Computed values

## Bi3InTe4 (space group Pm)
r2SCAN+rVV10 results
electrons per atom (filled shells, In 5p): 1.7
electrons per atom (filled shells, Te 5s): 1.8
band centre from the Fermi level (filled shells, Te 5s): -11.30 eV
electrons per atom (filled shells, Te 5p): 4.3
band centre from the Fermi level (filled shells, Te 5p): -2.82 eV

## KBrF4 (space group I4/mcm)
r2SCAN results
electrons per atom (filled shells, K 3p): 6.0
band centre from the valence band top (filled shells, K 3p): -10.37 eV
electrons per atom (filled shells, Br 4p): 3.3
band centre from the valence band top (filled shells, Br 4p): -3.79 eV
electrons per atom (filled shells, F 2p): 5.5
band centre from the valence band top (filled shells, F 2p): -2.86 eV

## Y6Au5 (space group Immm)
r2SCAN results
electrons per atom (filled shells, Y 4d): 2.1
band centre from the Fermi level (filled shells, Y 4d): -2.37 eV
electrons per atom (filled shells, Au 5d): 9.6
band centre from the Fermi level (filled shells, Au 5d): -5.14 eV

## RbK3Ag2Sb2 (space group Pm)
r2SCAN+rVV10 results
electrons per atom (filled shells, Rb 4p): 6.0
band centre from the valence band top (filled shells, Rb 4p): -11.79 eV
electrons per atom (filled shells, K 3p): 6.0
band centre from the valence band top (filled shells, K 3p): -14.59 eV
electrons per atom (filled shells, Ag 4d): 9.9
band centre from the valence band top (filled shells, Ag 4d): -3.90 eV